| formula | system | method | remark | out-of-plane IR intensity per cell [km/mol] |
|---|---|---|---|---|
| α-cristobalite SiO2(101) slab bearing 4.9 single silanols (≡Si-OH) per square nanometer of surface | band of the rock of CH3 bonded to N (mixed with the antisymmetric deformation of CH3 bonded to N; the highest in wavenumber of 3 such; 2 modes per cell) at the reacting site before the step O-Hf(C5H5)(NMe2)2* → O-HfH(C5H5)(NMe2)* + MeN=CH2 (earlier: HfCp(NMe2)3 binds at O-H and loses NMe2 as HNMe2), 1.6 nm² per periodic cell | rev-vdW-DF2 | not checked against measurements | 3.0 |